Q: What does PBE+U give for RuCrO4 in Pc?
A: The largest local spin magnetic moment μ_spin is 2.870 Bohr magnetons.

Task: estimate the DFT-LDA result for Al3 C5 Zr3 in P63/mmc, #194.
Answer: mean density of states in a window of roughly ±0.4 eV centred on EF 0.095 states/eV per atom